Computed values

r2SCAN+rVV10 predicts that Cu₂SnO₅ [P2/c, No. 13] has a D_calc of 5.59 g cm⁻³, an energy relative to competing phases of 324 meV/atom and a cohesive energy per atom of 4.07 eV per atom.

r2SCAN gives Sr₄C₃ [P4/mmm, No. 123] a D_calc of 2.87 g cm⁻³, a cohesive energy per atom of 4.19 eV per atom and an electronic density of states at the Fermi level N(EF) of 0.34 per eV per atom.

r2SCAN predicts that Ti12Fe12N5 [F-43m] has a D_calc of 6.22 g cm⁻³, an energy relative to competing phases of 66 meV/atom, a cohesive energy per atom of 5.47 eV per atom and an electronic density of states at the Fermi level N(EF) of 0.64 per eV per atom.

r2SCAN gives corundum-type In2O3 [R-3c] a D_calc of 7.23 g cm⁻³ and a cohesive energy per atom of 4.49 eV per atom. In the lab, it shows a density of 7.3115 g/cm³ (α, corundum). In the lab, In2O3 (cubic, Ia-3) shows a cohesive energy of 2152 kJ/mol (atomization energy at 0 K).

r2SCAN predicts that Ti₂GeO₂ [P6₃/m, No. 176] has a D_calc of 5.17 g cm⁻³, an energy relative to competing phases of 173 meV/atom, a cohesive energy per atom of 5.91 eV per atom and an electronic density of states at the Fermi level N(EF) of 0.46 per eV per atom.

r2SCAN+rVV10 gives NiRh₄Bi₅ [Cmcm, No. 63] a D_calc of 12.30 g cm⁻³, an energy relative to competing phases of 45 meV/atom, a cohesive energy per atom of 4.24 eV per atom and an electronic density of states at the Fermi level N(EF) of 0.62 per eV per atom.

PBEsol predicts that NiPd₂CuAu₄ [P4/mmm, No. 123] has a D_calc of 15.64 g cm⁻³, an energy relative to competing phases of 60 meV/atom and an electronic density of states at the Fermi level N(EF) of 0.57 per eV per atom.

r2SCAN+rVV10 gives CuGe₂Sb₂ [P-3m1, No. 164] a D_calc of 6.28 g cm⁻³, an energy relative to competing phases of 125 meV/atom, a cohesive energy per atom of 3.44 eV per atom and an electronic density of states at the Fermi level N(EF) of 0.34 per eV per atom.